Computed values

AlSc4InN6 (C2/m) by r2SCAN => hole effective mass mh* harmonically averaged over directions 0.516 mₑ
Ge-IV, at 2.5 GPa by PBE => density of electronic states g(E) within roughly 0.2 eV on either side of the Fermi level 0.200 states/eV per atom
TiNbRu4Al2 (P4/mmm) by vdW-DF => atomic volume 15.0 Å³ per atom
In5NP2As2 (R3m) by r2SCAN => volumetric mass density 5.385 g/cm3, average nearest-neighbor distance 2.461 Å, unit cell dimension a 4.111 Å, c 50.56 Å, mean radius of the first coordination shell around the indium site 2.515 Å